Q: What does LAK give for C1 Si1 Zr2 in Pmmn?
A: The electronic DOS in a window of about ±0.2 eV centered on the Fermi energy is 0.218 states/eV per atom.

Task: estimate the GGA-PBE result for HfTiN2 in P4/mmm.
Answer: electronic DOS in a window of about ±0.2 eV centered on the Fermi energy 0.395 states/eV per atom and mean carrier speed at the Fermi energy 7.619 10⁵ m/s

Task: estimate the GGA-PBE result for HfNb4N5 in I4/m.
Answer: electronic DOS in a window of about ±0.2 eV centered on the Fermi energy 0.318 states/eV per atom

Q: What does r²SCAN give for Mn1 S2 in Pnnm (+0.75% axial strain in the [100] direction)?
A: The electronic DOS in a window of about ±0.2 eV centered on the Fermi energy is 0.202 states/eV per atom and the highest spin moment of any atom is 1.469 μ_B.
When unstrained Mn1 S2 (pyrite, Pa-3) is measured, the ordered moment is 5 μB (for Mn).

Task: estimate the LDA result for Ti2SiGe in Pmmm (-2% uniaxial strain along [001]).
Answer: electronic DOS in a window of about ±0.2 eV centered on the Fermi energy 0.565 states/eV per atom, strain-induced change in total energy 1.681 meV/atom and longitudinal stress in uniaxial tension (+) or compression (−) -1.517 GPa

Task: estimate the RPBE result for Co3Cu3Sn2 in Amm2 (-4.5% biaxial strain in the (001) plane).
Answer: electronic DOS in a window of about ±0.2 eV centered on the Fermi energy 0.964 states/eV per atom, spin polarization near the Fermi level -50.58 % and highest spin moment of any atom 1.018 μ_B

Q: What does GGA-PBE give for Ge1 In2 Zn1 in Cmcm (with the lattice vectors of Na2ZnGe) (remark: doubtful)?
A: The electronic DOS in a window of about ±0.2 eV centered on the Fermi energy is 0.446 states/eV per atom.

Q: What does r²SCAN give for C1 Hf1 N1 V1 in P4/mmm (+2% equibiaxial strain in (001))?
A: The electronic DOS in a window of about ±0.2 eV centered on the Fermi energy is 0.399 states/eV per atom and the mean carrier speed at the Fermi energy is 4.348 10⁵ m/s.